* Cu₂SiO₄ (space group I4̄2d, No. 122), (001) plane strained biaxially by +0.8%: MS-B86bl magnetic moment 0.3 μB per atom